Computed values

Within MACE-MPA-0 (machine-learned potential), Ga2N3Sc in Amm2, No. 38 is found to have a ΔHf of -0.76 eV/atom.

Within rev-vdW-DF2, S8Ta2VW in Imm2, No. 44 (under 0.5 GPa pressure) is found to have a theoretical energy band gap of 0.00 eV.

Within rVV10, La3Se4 in R-3m is found to have an elastic modulus C33 of 41.69 GPa, an elastic modulus C44 of 7.18 GPa and a Poisson's ratio (Voigt–Reuss–Hill average) of 0.336.

Within DFT (LDA), Cl6Hf2K in P-31m, No. 162 is found to have a V/N of 25.5 Å³/atom.

Zn2V3MnO8 in R-3m (-0.75% biaxial strain in the (0001) plane) was studied in MACE-MPA-0 (machine-learned potential), where its energy relative to the unstrained structure equals 1.021 meV per atom and its mean biaxial stress (tension positive) equals -1.950 GPa.

NiPtCo6 in P4/nmm was studied in DFT (r2SCAN), where its magnetic moment equals 1.56 μB per atom.

CoCu2La2NiSi4 in P4mm, No. 99 (+3% biaxial strain in (110), no Poisson relaxation) was studied in DFT (r2SCAN), where its theoretical energy band gap equals 0.00 eV.

TaZn in P4/nmm, No. 129 was studied in DFT (PBEsol), where its lowest zone-centre optic mode frequency (negative when imaginary) equals 120.2 1/cm.

monoclinic Cr5Te8 was studied in AM05, where its N(E) within ~0.4 eV of EF equals 0.429 states/eV per atom, its DOS spin polarization near EF equals 68.04 % and its largest on-site spin moment equals 3.232 Bohr magnetons.

Within DFT (r2SCAN), NiPb2Sr in Cmcm, No. 63 (under 1.5 GPa pressure) is found to have a V/N of 26.0 Å³/atom.

CoSe2Zn in P-4m2, No. 115 was studied in rVV10 (remark: not the ground state; without LO-TO splitting), where its maximum zone-center phonon frequency (no LO-TO splitting) equals 232 1/cm.

Within DFT (PBEsol), As2Ca4CdMgP2 in Cm, No. 8 (+1% biaxial strain in (001), no Poisson relaxation) is found to have a theoretical Eg (direct) of 1.336 eV.

Within PET-OMAD-S (machine-learned potential), Ge4LaNi2Y in Amm2, No. 38 ((001)-plane biaxial strain: -0.75%) is found to have a V/N of 17.9 Å³/atom.

Within DFT (r2SCAN), Mg4Pd3Pt3Ta2 in P4/mmm, No. 123 is found to have a ΔHf of -0.70 eV/atom.

PtNi2CuRu4 in P4mm was studied in DFT (PBEsol), where its V/N equals 12.6 Å³/atom.

Ga2MnO8Sb in Cmmm, No. 65 (under 5 GPa pressure) was studied in DFT (PBEsol), where its V/N equals 10.0 Å³/atom.